CoGaGeRu in F4̄3m, No. 216, substitutional mercury on the gallium site (Hg_Ga), 1 in 8 by r2SCAN meta-GGA -> density of states within about 0.4 eV of the Fermi level 0.452 states/eV per atom
Ge₂Hf₂NbTa(001) in Immm, No. 71, 22.0 Å film by vdW-DF-cx -> density of states within about 0.2 eV of the Fermi level 0.610 states/eV per atom
Y2SnC in P63/mmc, (11-20) surface, 5.4 Å film by DFT (PBEsol) -> surface energy 1.33 J/m2
Ca₂MgPd₄Sb₃ in P4̄m2, No. 115, substitutional cadmium on the calcium site (Cd_Ca), 1 in 8 by HSE06 hybrid DFT -> density of states within about 0.4 eV of the Fermi level 0.383 states/eV per atom
MnFe2Ge, (110) film, about 8 Å thick, with Co for the outermost Fe by DFT (PBEsol) -> density of states within about 0.2 eV of the Fermi level 0.946 states/eV per atom, spin polarisation near the Fermi level -26.93 %, largest spin moment on one atom 3.144 μB
Pb5CdSe3Te3 in P3m1, S substituting for Te (site 3 of 3), 1 in 12 by r2SCAN+SOC (remark: doubtful: it includes the strain energy of another functional's geometry) -> substitution energy -0.18 eV
Sn₂SrZn in P2₁/m, No. 11 by BEEF-vdW -> density of states within about 0.2 eV of the Fermi level 0.245 states/eV per atom
La3TiPd12 in P4/mmm, neutral Pd vacancy (site 5 of 5), 32-atom cell, from the pure elements by vdW-DF2 (remark: doubtful: it includes the strain energy of another functional's geometry) -> formation energy 0.63 eV
Ta2AlC MAX phase in P63/mmc, (10-10) surface, 13.3 Å film by r2SCAN+SOC (remark: doubtful: it includes the strain energy of another functional's geometry) -> surface energy 3.16 J/m2
CdMg₂O₅Zn₂ in C2, No. 5, substitutional gallium on the cadmium site (Ga_Cd), 1 in 4 by r2SCAN meta-GGA -> lattice constant a 10.35 Å, lattice constant b 4.642 Å, lattice constant c 7.324 Å, mean distance from the doped site to its 4 nearest neighbours 1.886 Å, change in volume per atom -1.008 %
KLaS₂ (potassium lanthanum sulfide) in R3̄m, No. 166, (112̄0) facet, 6.4 Å film by HSE12s -> calculated smallest direct gap 2.730 eV
Bi₂SnZr₆(101̄0) in P6̄2m, No. 189, 6.7 Å film by HSE06 hybrid DFT -> density of states within about 0.2 eV of the Fermi level 0.701 states/eV per atom